Calculated properties

Tl2SeO3 [P-3, no. 147] by r2SCAN+rVV10 (remark: with spin-orbit coupling) => energy above competing phases 41 meV/atom
Li2Ti3Pd2AuIn3 [P3m1, no. 156] by HSEsol (remark: with spin-orbit coupling) => energy above competing phases 41 meV/atom
LaCuO3 [Pnma, no. 62] by r2SCAN+U => energy above competing phases 55 meV/atom
ordered ScTa0.1Nb0.9O4 [C2, no. 5] by DFT-r2SCAN => energy above competing phases 35 meV/atom
KN3H [P1, no. 1] by DFT-HSE06 => energy above competing phases 28 meV/atom
ZnAl2SnSb4 [I-4, no. 82] by DFT-r2SCAN => energy above competing phases 3 meV/atom
YbLu3AlSiO9 [P21/c] by DFT-r2SCAN (remark: with spin-orbit coupling) => energy above competing phases 42 meV/atom
Na2ZnPbSn4 [Cc] by DFT-r2SCAN (remark: with spin-orbit coupling) => energy above competing phases 31 meV/atom
ordered Hg0.25Cd0.75Se2 [R-3, no. 148] by r2SCAN+rVV10 (remark: with spin-orbit coupling) => energy above competing phases 42 meV/atom
CuAu3Ga2Al2Te8 [P-4, no. 81] by r2SCAN+rVV10 (remark: with spin-orbit coupling) => energy above competing phases 41 meV/atom
TlCuO [I4/mmm, no. 139] by r2SCAN+U (remark: with spin-orbit coupling) => energy above competing phases 44 meV/atom
Si5As6H2 [I-43m, no. 217] by DFT-r2SCAN => energy above competing phases 40 meV/atom
(NH4)2K10LiZn6RhF28 [P1, no. 1] by r2SCAN+rVV10 => energy above competing phases 33 meV/atom, cohesive energy 3.86 eV/atom
Zr6TeS17 [Pm, no. 6] by r2SCAN+rVV10 => energy above competing phases 53 meV/atom
SmHgW2O8 [P-1, no. 2] by r2SCAN+rVV10 => energy above competing phases 36 meV/atom
KTaSb2O6 [Pa-3] by DFT-r2SCAN => energy above competing phases 49 meV/atom